DFT results

Formula; Case; Method; Remark; Result
amorphous HfO2 with 6.7 OH per nm², then modified (OH replaced by F: 0.8 per nm²); recoil ejection of F from the surface, kick along the outward normal to the F atom, which has 1 F-Hf bond to the surface and is outermost, 1.19 nm² cell at 0 K; r2SCAN molecular dynamics; "not checked against measurements; the fragment may still share charge with the slab where its flight was stopped; a learned potential made the glass"; outward kinetic energy left to the F once it has escaped (estimated after a recoil of 8.367 eV) 0.18 eV
p(2×2)-reconstructed Si(100) slab (initially adsorbate-free, tilted dimers) with F added at a surface density of 8.5 nm⁻²; recoil ejection of F from the surface, momentum imparted along the outward normal to the topmost atom, F, held to the surface by 1 F-Si bond, 1.18 nm² surface cell at 0 K; r2SCAN molecular dynamics; not checked against measurements; "outward kinetic energy left to the F once it has escaped (estimated after a recoil of 6.833 eV) 0.19 eV; outward kinetic energy left to the F once it has escaped (estimated after a recoil of 8.337 eV) 1.97 eV"